DFT results

Within HSE06@PBE, a sheet of B2O3 (R-3c) (4 layers) is found to have a conduction band minimum below the vacuum level of 1.9 eV.
A (100)-cut slab of Ni$_2$GeSi (slab thickness of about 9 Å) was studied in PBE, where its density of states within about 0.2 eV of the Fermi energy equals 0.356 states/eV per atom.
Within PBE+D3(BJ), Bi$_3$SbSe$_2$STe$_3$ (Cm) is found to have a hole effective mass (harmonic mean over directions) of 0.131 m₀ and an excess enthalpy over a mechanical mixture of Cm Bi$_3$SbS$_3$Te$_3$ and Cm Bi$_3$SbSe$_3$Te$_3$ of 2.612 meV atom⁻¹.
Within PBE, the (001) surface of Na2CuInP2 (P-4m2) (21.3 Å film) is found to have an ionization energy of 2.2 eV.